Calculated properties

trigonal Au2Ca6ClN3 (#164) by r2SCAN meta-GGA => formation energy from the elements -1.21 eV/atom
orthorhombic CsKPt intermetallic (#62) by HSE06 hybrid DFT => calculated minimum direct band gap 2.24 eV